First-principles data

α-cristobalite SiO₂(101) with 4.9 NH₂/nm², reaction N-H* + Si2Cl6 → N-Si(SiCl3)Cl2* + HCl (first ligand exchange; SiCl3 = trichlorosilyl), A = 1.63 nm² per surface cell; r2SCAN+rVV10 (remark: the surface is metastable, as it has a lower form); Si-N bond length of the newly formed bond in the product 1.68 Å
β-Si₃N₄(0001) with 6.0 surface NH₂ and 6.0 surface NH species per square nanometre, reaction N-SiHCl2* + NH3 → N-SiHCl(NH2)* + HCl (co-reactant's ligand exchange; following N-H* + SiHCl3 → N-SiHCl2* + HCl; the grafted Si is bonded to one NH of the surface), A = 1.50 nm² per surface cell; r2SCAN+rVV10; Si-N bond length of the newly formed bond in the product 1.70 Å